Computed values

Formula & Space group & System & Functional & Remark & Result \\
\hline
rutile SnO2 & P42/mnm & Ga on Sn's site next to interstitial H, in its lowest form at each charge & HSE06 hybrid DFT & not checked against measurements & change in defect formation energy at -1.5% volumetric strain under hydrostatic deformation, charge state 0 -46 meV; change in defect formation energy at +1.5% volumetric strain under hydrostatic deformation, charge state 0 37 meV; change in defect formation energy at -2% biaxial strain in the (001) plane for charge state 0 -23 meV; change in defect formation energy at +2% biaxial strain in the (001) plane for charge state 0 -36 meV; ΔE_form (-1% strain, uniaxial stress ∥ [100], q = 0, most stable orientation) -22 meV; ΔE_form (+1% strain, uniaxial stress ∥ [100], q = 0, most stable orientation) -23 meV \\
hexagonal La2O3 & No. 164 & lanthanum–oxygen divacancy, lowest-energy structure taken separately for each charge & HSE06 hybrid DFT & the supercell may bias an open shell's anisotropy; not checked against measurements & ΔEf (q = -2, EF = E_VBM) at a hydrostatic volume change ΔV/V0 = -1.5% 80 meV; ΔEf (q = -2, EF = E_VBM) at a hydrostatic volume change ΔV/V0 = +1.5% -109 meV; ΔE_form (-2% biaxial strain, (001) plane, q = -2, EF at VBM) -8 meV; ΔE_form (+2% biaxial strain, (001) plane, q = -2, EF at VBM) -399 meV; change in defect formation energy at -1% strain under uniaxial stress along [100] for charge state -2, most favorable orientation, Fermi level at the VBM -77 meV; change in defect formation energy at +1% strain under uniaxial stress along [100] for charge state -2, most favorable orientation, Fermi level at the VBM -61 meV \\
cubic BN & - & hydrogen interstitial, lowest-energy structure taken separately for each charge & HSE06 hybrid DFT & not checked against measurements & ΔEf (q = -1, EF = E_VBM) at a hydrostatic volume change ΔV/V0 = -1.5% 174 meV; ΔEf (q = -1, EF = E_VBM) at a hydrostatic volume change ΔV/V0 = +1.5% -174 meV; strain-induced change in formation energy of the defect in charge state -1 with the Fermi level at the valence band maximum, most favourable orientation, (001) biaxial strain of -2% 255 meV; strain-induced change in formation energy of the defect in charge state -1 with the Fermi level at the valence band maximum, most favourable orientation, (001) biaxial strain of +2% -543 meV; change in defect formation energy at -1% strain under uniaxial stress along [110] for charge state -1, most favorable orientation, Fermi level at the VBM 25 meV; change in defect formation energy at +1% strain under uniaxial stress along [110] for charge state -1, most favorable orientation, Fermi level at the VBM -155 meV \\
B20 CoSi & P213 & In on Si's site & DFT (PBEsol) & not checked against measurements & formation energy change ΔE_form for a -1.5% hydrostatic change in cell volume 222 meV; formation energy change ΔE_form for a +1.5% hydrostatic change in cell volume -215 meV; formation energy shift under -2% in-plane biaxial strain on (001) 378 meV; formation energy shift under +2% in-plane biaxial strain on (001) -333 meV; ΔE^f (σ ∥ [100], ε = -1%) 66 meV; ΔE^f (σ ∥ [100], ε = +1%) -62 meV \\
wurtzite GaN & P63mc & interstitial Pt, in its lowest form at each charge & HSE06 hybrid DFT & not checked against measurements & change in defect formation energy at -1.5% volumetric strain under hydrostatic deformation, charge state 0 432 meV; change in defect formation energy at +1.5% volumetric strain under hydrostatic deformation, charge state 0 -417 meV; change in defect formation energy at -2% biaxial strain in the (001) plane for charge state 0 979 meV; change in defect formation energy at +2% biaxial strain in the (001) plane for charge state 0 -920 meV; ΔE_form (-1% strain, uniaxial stress ∥ [100], q = 0, most stable orientation) 102 meV; ΔE_form (+1% strain, uniaxial stress ∥ [100], q = 0, most stable orientation) -196 meV \\
monoclinic HfO2 & No. 14 & titanium substitutional on hafnium, lowest-energy structure taken separately for each charge & HSE06 hybrid DFT & the supercell may bias an open shell's anisotropy; not checked against measurements & ΔEf (q = +1, EF = E_VBM) at a hydrostatic volume change ΔV/V0 = -1.5% -109 meV; ΔEf (q = +1, EF = E_VBM) at a hydrostatic volume change ΔV/V0 = +1.5% 88 meV; ΔE_form (-2% biaxial strain, (001) plane, q = +1, EF at VBM) -257 meV; ΔE_form (+2% biaxial strain, (001) plane, q = +1, EF at VBM) 150 meV; ΔEf (q = +1, EF = E_VBM) at -1% strain under uniaxial stress along [100] -46 meV; ΔEf (q = +1, EF = E_VBM) at +1% strain under uniaxial stress along [100] 42 meV \\
β-Ga2O3 & No. 12 & hydrogen interstitial next to interstitial oxygen, lowest-energy structure taken separately for each charge & HSE06 hybrid DFT & not checked against measurements & ΔEf (q = +1, EF = E_VBM) at a hydrostatic volume change ΔV/V0 = -1.5% 188 meV; ΔEf (q = +1, EF = E_VBM) at a hydrostatic volume change ΔV/V0 = +1.5% -182 meV; ΔE_form (-2% biaxial strain, (001) plane, q = +1, EF at VBM) 396 meV; ΔE_form (+2% biaxial strain, (001) plane, q = +1, EF at VBM) -259 meV; ΔEf (q = +1, EF = E_VBM) at -1% strain under uniaxial stress along [100] 18 meV; ΔEf (q = +1, EF = E_VBM) at +1% strain under uniaxial stress along [100] -16 meV \\
monoclinic ZrO2 & - & tungsten substitutional on zirconium, lowest-energy structure taken separately for each charge & HSE06 hybrid DFT & not checked against measurements & ΔEf (q = +2, EF = E_VBM) at a hydrostatic volume change ΔV/V0 = -1.5% -103 meV; ΔEf (q = +2, EF = E_VBM) at a hydrostatic volume change ΔV/V0 = +1.5% 63 meV; ΔE_form (-2% biaxial strain, (001) plane, q = +2, EF at VBM) -464 meV; ΔE_form (+2% biaxial strain, (001) plane, q = +2, EF at VBM) 245 meV; ΔEf (q = +2, EF = E_VBM) at -1% strain under uniaxial stress along [100] -98 meV; ΔEf (q = +2, EF = E_VBM) at +1% strain under uniaxial stress along [100] 94 meV \\
diamond cubic Si & No. 227 & substitutional gallium next to substitutional gallium, lowest-energy structure taken separately for each charge & HSE06 hybrid DFT & the pair may not be bound & ΔEf (q = -2, EF = E_VBM) at a hydrostatic volume change ΔV/V0 = -1.5% 60 meV; ΔEf (q = -2, EF = E_VBM) at a hydrostatic volume change ΔV/V0 = +1.5% -62 meV; strain-induced change in formation energy of the defect in charge state -2 with the Fermi level at the valence band maximum, most favourable orientation, (001) biaxial strain of -2% -99 meV; strain-induced change in formation energy of the defect in charge state -2 with the Fermi level at the valence band maximum, most favourable orientation, (001) biaxial strain of +2% -448 meV; change in defect formation energy at -1% strain under uniaxial stress along [110] for charge state -2, most favorable orientation, Fermi level at the VBM -126 meV; change in defect formation energy at +1% strain under uniaxial stress along [110] for charge state -2, most favorable orientation, Fermi level at the VBM -105 meV \\
β-Si3N4 & - & phosphorus substitutional on silicon next to a vacancy on the nitrogen sublattice, lowest-energy structure taken separately for each charge & HSE06 hybrid DFT & not checked against measurements & change in defect formation energy at -1.5% volumetric strain under hydrostatic deformation, charge state 0 -100 meV; change in defect formation energy at +1.5% volumetric strain under hydrostatic deformation, charge state 0 84 meV; change in defect formation energy at -2% biaxial strain in the (001) plane for charge state 0 -551 meV; change in defect formation energy at +2% biaxial strain in the (001) plane for charge state 0 343 meV; ΔE_form (-1% strain, uniaxial stress ∥ [100], q = 0, most stable orientation) -102 meV; ΔE_form (+1% strain, uniaxial stress ∥ [100], q = 0, most stable orientation) 28 meV \\
InGaZnO4 (indium gallium zinc oxide) & No. 10 & gallium-on-zinc antisite next to a vacancy on the indium sublattice, ordered cation distribution, stable (not metastable) configuration for each charge state & HSE06 hybrid DFT & not checked against measurements & ΔEf (q = -2, EF = E_VBM) at a hydrostatic volume change ΔV/V0 = -1.5% -24 meV; ΔEf (q = -2, EF = E_VBM) at a hydrostatic volume change ΔV/V0 = +1.5% 16 meV; ΔE_form (-2% biaxial strain, (001) plane, q = -2, EF at VBM) -146 meV; ΔE_form (+2% biaxial strain, (001) plane, q = -2, EF at VBM) -58 meV; ΔEf (q = -2, EF = E_VBM) at -1% strain under uniaxial stress along [100] -31 meV; ΔEf (q = -2, EF = E_VBM) at +1% strain under uniaxial stress along [100] 17 meV \\
β-SiC & - & copper substitutional on silicon, lowest-energy structure taken separately for each charge & HSE06 hybrid DFT & the spin is unsure; not checked against measurements & ΔEf (q = +1, EF = E_VBM) at a hydrostatic volume change ΔV/V0 = -1.5% 64 meV; ΔEf (q = +1, EF = E_VBM) at a hydrostatic volume change ΔV/V0 = +1.5% -65 meV; strain-induced change in formation energy of the defect in charge state +1 with the Fermi level at the valence band maximum, most favourable orientation, (001) biaxial strain of -2% 101 meV; strain-induced change in formation energy of the defect in charge state +1 with the Fermi level at the valence band maximum, most favourable orientation, (001) biaxial strain of +2% -67 meV; change in defect formation energy at -1% strain under uniaxial stress along [110] for charge state +1, most favorable orientation, Fermi level at the VBM 52 meV; change in defect formation energy at +1% strain under uniaxial stress along [110] for charge state +1, most favorable orientation, Fermi level at the VBM -17 meV \\
alpha-quartz GeO2 & - & fluorine substitutional on oxygen, lowest-energy structure taken separately for each charge & HSE06 hybrid DFT & not checked against measurements & ΔEf (q = -1, EF = E_VBM) at a hydrostatic volume change ΔV/V0 = -1.5% 4 meV; ΔEf (q = -1, EF = E_VBM) at a hydrostatic volume change ΔV/V0 = +1.5% -4 meV; ΔE_form (-2% biaxial strain, (001) plane, q = -1, EF at VBM) 46 meV; ΔE_form (+2% biaxial strain, (001) plane, q = -1, EF at VBM) -61 meV; change in defect formation energy at -1% strain under uniaxial stress along [100] for charge state -1, most favorable orientation, Fermi level at the VBM 6 meV; change in defect formation energy at +1% strain under uniaxial stress along [100] for charge state -1, most favorable orientation, Fermi level at the VBM -20 meV \\
MgO & Fm-3m & Al on Mg's site next to interstitial H, in its lowest form at each charge & HSE06 hybrid DFT & the pair may not be bound; not checked against measurements & ΔEf (q = +2, EF = E_VBM) at a hydrostatic volume change ΔV/V0 = -1.5% 42 meV; ΔEf (q = +2, EF = E_VBM) at a hydrostatic volume change ΔV/V0 = +1.5% -42 meV; strain-induced change in formation energy of the defect in charge state +2 with the Fermi level at the valence band maximum, most favourable orientation, (001) biaxial strain of -2% 152 meV; strain-induced change in formation energy of the defect in charge state +2 with the Fermi level at the valence band maximum, most favourable orientation, (001) biaxial strain of +2% -53 meV; change in defect formation energy at -1% strain under uniaxial stress along [110] for charge state +2, most favorable orientation, Fermi level at the VBM 61 meV; change in defect formation energy at +1% strain under uniaxial stress along [110] for charge state +2, most favorable orientation, Fermi level at the VBM 46 meV \\
sapphire (Al2O3) & - & carbon substitutional on aluminum next to a fluorine substitutional on oxygen, lowest-energy structure taken separately for each charge & HSE06 hybrid DFT & not checked against measurements & change in defect formation energy at -1.5% volumetric strain under hydrostatic deformation, charge state 0 19 meV; change in defect formation energy at +1.5% volumetric strain under hydrostatic deformation, charge state 0 -31 meV; change in defect formation energy at -2% biaxial strain in the (001) plane for charge state 0 -138 meV; change in defect formation energy at +2% biaxial strain in the (001) plane for charge state 0 52 meV; ΔE_form (-1% strain, uniaxial stress ∥ [100], q = 0, most stable orientation) -34 meV; ΔE_form (+1% strain, uniaxial stress ∥ [100], q = 0, most stable orientation) 4 meV \\
theta-CuAl2 & I4/mcm & Zn on Al's site & DFT (PBEsol) & not checked against measurements & formation energy change ΔE_form for a -1.5% hydrostatic change in cell volume -12 meV; formation energy change ΔE_form for a +1.5% hydrostatic change in cell volume 11 meV; formation energy shift under -2% in-plane biaxial strain on (001) 4 meV; formation energy shift under +2% in-plane biaxial strain on (001) -25 meV; ΔE^f (σ ∥ [100], ε = -1%) 2 meV; ΔE^f (σ ∥ [100], ε = +1%) -4 meV \\